Calculated properties

## Cs2CrO3 (cesium chromium oxide) [C2/c], transition: Curie
r2SCAN+U fit to orders results
θCW (fit to energies of magnetic configurations): 123 K
magnon bandwidth from energy mapping: 64 meV
spin wave stiffness coefficient from exchange constants fitted to spin configurations: 10 meV Å²